At the GGA-PBEsol level, the band of the Ge-Cl stretch of Cl bonded to Ge (one mode per cell) at the reacting site before the step H* + Cl* → HCl(g) (at neighbouring atoms of two dimers in one row (Si-H and Ge-Cl)) on otherwise clean Si(001)-(2×1) surface (2.4 nm² supercell) shows a harmonic wavenumber of 365 cm-1. At the GGA-PBEsol level, the band of the O-H stretch of hydrogen-bonded OH bonded to Hf and Si (one mode per cell) at the reacting site before the step O-HfCl3* + H2O → O-HfCl2(OH)* + HCl (earlier: HfCl4 binds at O-H and loses Cl as HCl) on α-cristobalite SiO$_2$(101) with a single-silanol density of 4.9 nm⁻² (1.6 nm² supercell) (remark: such values missed their lab check in r2SCAN+rVV10) shows a harmonic wavenumber of 3267 cm-1.